Y₄Rh₃Au (space group P4/mmm) / r²SCAN / elastic constant (C11): 154 GPa / elastic constant (C12): 94.2 GPa / elastic constant (C13): 80.2 GPa / elastic constant (C33): 168 GPa / elastic constant (C44): 35.1 GPa / elastic constant (C66): 33.4 GPa
YSc₄Zr (space group Amm2) / r²SCAN / elastic constant (C44): 29.6 GPa / elastic constant (C55): 33.9 GPa / elastic constant (C66): 31.2 GPa
La₆SbAs₃Se₂ (space group C2/m) / r2SCAN+rVV10 / elastic constant (C46): 22.0 GPa
CaRu₂Ga₂C (space group P4/mmm) / r²SCAN / elastic constant (C11): 355 GPa / elastic constant (C12): 113 GPa / elastic constant (C13): 66.7 GPa / elastic constant (C33): 212 GPa / elastic constant (C44): 69.6 GPa / elastic constant (C66): 127 GPa
RhPd₅Pt₄ (space group C2/m) / r²SCAN / elastic constant (C46): -19.9 GPa
sigma-Ni₂P₂O₇ / r2SCAN+U / elastic constant (C11): 224 GPa / elastic constant (C12): 103 GPa / elastic constant (C13): 105 GPa / elastic constant (C22): 208 GPa / elastic constant (C23): 95.8 GPa / elastic constant (C33): 201 GPa
SrCuSb (space group P6₃/mmc) / r2SCAN+rVV10 / elastic constant (C11): 135 GPa / elastic constant (C12): 37.2 GPa / elastic constant (C13): 26.4 GPa / elastic constant (C33): 74.7 GPa / elastic constant (C44): 34.8 GPa
PdCu₄ (space group I4/m) / r²SCAN / elastic constant (C16): -25.8 GPa
Ba₃Nb₂O₅S₂ (space group I4/mmm) / r²SCAN / elastic constant (C11): 226 GPa / elastic constant (C12): 105 GPa / elastic constant (C13): 36.5 GPa / elastic constant (C33): 147 GPa / elastic constant (C44): 38.5 GPa / elastic constant (C66): 102 GPa
PdAgZn₄ (space group C2/m) / r²SCAN / elastic constant (C11): 162 GPa / elastic constant (C12): 111 GPa / elastic constant (C13): 81.3 GPa / elastic constant (C22): 121 GPa / elastic constant (C23): 117 GPa / elastic constant (C33): 152 GPa
Pr2AlGe6 (space group C2/m) / r²SCAN / elastic constant (C11): 126 GPa / elastic constant (C12): 70.8 GPa / elastic constant (C13): 41.9 GPa / elastic constant (C22): 121 GPa / elastic constant (C23): 38.3 GPa / elastic constant (C33): 153 GPa
alpha-HgCrO₄ / r²SCAN / elastic constant (C46): 2.1 GPa